Crystal  Symmetry  System  Functional  Remark  Result
trigonal ZrPt3S8  P-3m1, No. 164  -  rev-vdW-DF2  doubtful  hole mass (harmonic mean over directions) 2.127 m_e
tetragonal ZrIr2Pt  P4/mmm, No. 123  -  BEEF-vdW  -  calculated band gap 0.00 eV
tetragonal Cd2SnSiP4  I-4, No. 82  lattice parameters set to Hg2SnSiP4 values  DFT-HSE06  -  calculated smallest direct gap 1.996 eV
orthorhombic CaBiN  Pmmn, No. 59  -  DFT-HSE06  -  shear modulus (Hill average) 24.17 GPa; Young's modulus (Hill average) 62.94 GPa; Poisson's ratio (Hill average) 0.302; longitudinal speed of sound in a polycrystal 3.574 km/s; transverse speed of sound in a polycrystal 1.904 km/s; elastic Debye temperature 226.6 K
Zr4CO  P2/m  -  BLYP  -  volume 17.3 Å³ per atom
trigonal CsK2ScP2O8  P-3m1, No. 164  -  DFT-HSE06  -  calculated smallest direct gap 6.310 eV
MgRuPdIn  F-43m  -  PET-OMAD-S (machine-learned potential)  -  lowest optical phonon at the zone centre (negative if imaginary) 153.1 cm⁻¹
rhombohedral RbK4AgSb2  R-3m, No. 166  -  DFT-PBEsol  doubtful  static dielectric constant 14.4